DFT results

Task: estimate the r2SCAN result for tetragonal Ag2ZnGa [#119].
Answer: formation energy 0.03 eV per atom